Computed values

PET-MAD-S 1.6 (machine-learned potential) run on La₆NbO₁₂ (space group R-3), Ca_La, substitution level 1/12 finished: ΔE_sub = 4.32 eV
DFT (LDA) run on As₂Te₃ (space group P-1), S_As, substitution level 1/18 finished: ΔE_sub = 0.75 eV